Calculated properties

| formula | space group | system | method | specific surface energy [J m⁻²] |
|---|---|---|---|---|
| B5CN4 | R3m, no. 160 | (11-20) facet | r²SCAN | 2.79 |